According to PBEsol, In2AlNAs2 (I-4m2) (+0.5% biaxial strain in the (001) plane) has a calculated energy band gap of 0.0 eV.

According to PET-MAD-S 1.6 (machine-learned potential), AuBaGa₂Zn (I4̄m2) (remark: without LO-TO splitting) has a maximum zone-center phonon frequency (no LO-TO splitting) of 163 cm^-1.

At the rVV10 level, SrO4 (P2/m) shows a calculated energy band gap of 0.0 eV.

At the PBEsol level, K₆O₂Se (P3̄1m) shows a mean atomic volume of 31 Å^3/atom.

At the PBEsol level, BaBi₂S₅Sr (Cm) ([100]–[010] shear strain: +2.4%) shows a lowest optical phonon frequency at Γ (imaginary shown as negative) of 58.50 cm^-1, a mean high-frequency relative permittivity of 9.735 and an isotropically averaged refractive index n(λ → ∞) of 3.120.

According to LDA, AsCaNNi (P4/nmm) has an E_f of -0.9 eV per atom.

According to LDA, TaAl (P-6m2) has a mean atomic volume of 17 Å^3/atom.

According to MACE-MPA-0 (machine-learned potential), IrPtTi₄ (P4/mmm) (remark: without LO-TO splitting) has a maximum zone-center phonon frequency (no LO-TO splitting) of 354 cm^-1.

At the r2SCAN level, BrCl₅Cs₂Po (I4mm) ((100) in-plane biaxial strain of +1%) (remark: without LO-TO splitting) shows a maximum zone-center phonon frequency (no LO-TO splitting) of 275 cm^-1.

At the r2SCAN+D3(BJ) level, ordered HgTe₀.₇₅Se₀.₂₅ (Pm) shows a density ρ of 8.228 g/cm^3, an average nearest-neighbor distance of 2.696 Å, a lattice parameter a of 6.319 Å, a lattice constant b of 4.431 Å, a lattice parameter c of 9.112 Å and a cell angle beta (conventional cell) of 90.44 °.

At the LC-ωPBE level, ordered Cs₁.₅Rb₀.₅AgBi (Pm) shows a calculated energy band gap of 5.3 eV.

According to PBEsol, ordered In₀.₂₅Ga₀.₇₅P₀.₇₅As₀.₂₅ (Amm2) (ε = +1% along [001], all other strain components zero) (remark: without LO-TO splitting) has a maximum zone-center phonon frequency (no LO-TO splitting) of 351 cm^-1.